3C-silicon carbide, gold incorporated on the silicon sublattice, 3C polytype, charge +2, spin 1/2, about C3v symmetry, nucleus: Si with 4 C at 1.87 to 1.88 Å, 1.88 Å from the atom with the most spin, mean of 3 alike by HSE06 hybrid DFT (remark: the isotropic part lacks core polarization) → eigenvalue of A(²⁹Si) closest to zero 20.2 MHz, intermediate-magnitude principal value of the ²⁹Si hyperfine tensor 20.4 MHz, largest-magnitude principal component of A(²⁹Si) 21.0 MHz
silicon (Si), complex formed by a carbon substitutional and a tellurium substitutional, charge +1, spin 1/2, about C3v symmetry, nucleus: Si with 1 C at 1.92 Å and 3 Si at 2.36 to 2.41 Å, 1.92 Å from the atom with the most spin, mean of 3 alike by HSE06 hybrid DFT (remark: sensitive to the k-mesh; rough, as it's sensitive to the k-mesh; the isotropic part lacks core polarization) → eigenvalue of A(²⁹Si) closest to zero 23.6 MHz, intermediate-magnitude principal value of the ²⁹Si hyperfine tensor 24.9 MHz, largest-magnitude principal component of A(²⁹Si) 26.2 MHz
zinc-blende SiGe [F-43m], Hg on Si's site, an ordered alloy, charge +1, spin 3/2, about Td symmetry, nucleus: Si with 4 Ge at 2.38 to 2.40 Å, 3.96 Å from the atom with the most spin, mean of 12 alike by HSE06 hybrid DFT (remark: the ground state is unsure; probably depends on the cell's size; sensitive to the k-mesh; the isotropic part lacks core polarization) → eigenvalue of A(²⁹Si) closest to zero 1.87 MHz, intermediate-magnitude principal value of the ²⁹Si hyperfine tensor 1.89 MHz, largest-magnitude principal component of A(²⁹Si) -1.93 MHz
beta-Si3N4 [P63/m], Tc on Si's site, charge +1, spin 1, about Cs symmetry, nucleus: Si with 4 N at 1.72 to 1.73 Å, 3.0 Å from the atom with the most spin, mean of 2 alike by HSE06 hybrid DFT (remark: the isotropic part lacks core polarization) → eigenvalue of A(²⁹Si) closest to zero -6.18 MHz, intermediate-magnitude principal value of the ²⁹Si hyperfine tensor -6.67 MHz, largest-magnitude principal component of A(²⁹Si) -9.73 MHz